When the reaction Si-C + HBr → Si-Br + H-C of one molecule with one Si-C bond in hydrogenated amorphous silicon carbonitride (SiCN:H) with 39% H (modelled as Si36N22C28H54) (at one 1.92 Å bond picked for a low transition state, with the attacked Si bonded to 2 N and 2 C, and the leaving C to 1 H and 3 Si at angles of 93°, 102° and 146° to the bond) is calculated with PBE0-D3(BJ) on r2SCAN+rVV10 geometries (remark: the glass is a bond-switching model; the highest of 2 saddles), the calculated Γ-point band gap of the cell at the transition state is 5.65 eV.
When the gas-phase dissociation RuCpH → RuH + Cp is calculated with CCSD(T)//ωB97X-D3(BJ) (remark: not checked against measurements; some of this molecule's thresholds have a large triples correction), the bond dissociation energy at 0 K is 4.08 eV.